DFT results

According to r2SCAN, Ca2OsH6 in Fm-3m (remark: doubtful: it includes the strain energy of another functional's geometry) has a formation energy of -0.7 eV/atom.

At the revPBE level, an ultrathin sheet of TiSSe in P3m1 (2 layers) shows a density of states within about 0.2 eV of the Fermi level of 0.236 states/eV per atom.

According to LDA, Al2TaNbO8 in Cm has an electron effective mass of 1.34 m_e.

According to r2SCAN, the (001) surface of TaNb2C3 in I4/mmm (13.5 Å film) (remark: doubtful: it includes the strain energy of another functional's geometry) has a surface energy of 1.5 J/m2.